Computed values

1. V-W-Rh compound VW3Rh8 (C2/m, monoclinic): r²SCAN (remark: doubtful) energy of mixing from WRh2 and VRh2 in the I4/mmm structure 2.747 meV/atom